Task: estimate the DFT (PBE) result for orthorhombic N3Ti2Zr (Immm) (-0.5% (010) biaxial strain).
Answer: lattice parameter a 3.077 Å, unit-cell parameter b 4.399 Å, unit-cell parameter c 9.241 Å, crystallographic density D_x 6.079 g/cm³, mean nearest-neighbour (NN) spacing 2.136 Å and shortest Zr–neighbor distance in the first coordination shell 2.200 Å

Task: estimate the PBE+U result for Na4Tl2Fe3O6 (C2/c).
Answer: lattice parameter a 12.58 Å, unit-cell parameter b 13.49 Å, unit-cell parameter c 6.450 Å and angle β between the conventional lattice vectors a and c 119.1 °